We ran r2SCAN+rVV10 on SnGeO2 (I4mm) and found that its energy per atom referenced to the P4/nmm atomic arrangement is -1.970 meV atom⁻¹.